DFT results

1. FeCrF6 (space group R-3): r2SCAN+U fit to orders, Monte Carlo Curie point from a fit to magnetic orderings 96 K
2. Na₃Fe₅O₈ (space group P4̄), transition: Curie: r2SCAN+rVV10 fit to orders, Monte Carlo Curie point from a fit to magnetic orderings 631 K